Within r²SCAN, Sr3CaPt4Ga2 [#5] is found to have an average bond length from Ca to its 15 closest atoms of 3.435 Å and an average bond length from Sr to its 15 closest atoms of 3.442 Å.
Within r²SCAN, CaY3Pt4Cd2 [#5] is found to have an average bond length from Ca to its 15 closest atoms of 3.354 Å and an average bond length from Y to its 15 closest atoms of 3.343 Å.